According to r²SCAN+rVV10, a surface F atom (bonded to Hf; 0.5 Å below the adsorbate-free surface's top heavy atom; one of 2 alike) beside reacted SF4 (split into F3S (with no bond to the surface) and F (on Hf)) on fluorinated monoclinic HfO₂(1̄11) with a surface F density of 18.3 × 10¹⁴ cm⁻² (adsorbed at a surface density of 0.76 × 10¹⁴ per cm²) (remark: the surface is metastable, as it has a lower form; other products may be lower) has a bond length F-Hf of 1.91 Å.

At the r²SCAN+rVV10 level, an F atom (bonded to Hf; one of 4 alike) of intact adsorbed HfF4 on F-terminated amorphous SiO₂ (4.1 F nm⁻²) (adsorbed at a surface density of 0.69 × 10¹⁴ per cm²) (remark: one small patch, and a learned potential made the glass; the surface is metastable, as it has a lower form) shows a bond length F-Hf of 1.93 Å and a height above the adsorbate-free surface's top heavy atom of -1.7 Å.